DFT results

Within rev-vdW-DF2, solid Li2(C11H26N3)2 (C11H26N3 has SMILES CN(C)CCN(C)CC[N-]C(C)(C)C) (ordered representation of a disordered molecular crystal, in space group P21/c, primitive cell containing 4 formula units) is found to have a mean d(Li···Li), bridged of 2.444 Å, a mean distance between bonded lithium and nitrogen atoms of 2.073 Å, a nearest H–H distance between neighbouring molecules of 2.11 Å, a nearest C–H distance between neighboring molecules of 2.73 Å and a nearest C–C distance between neighbouring molecules of 3.48 Å.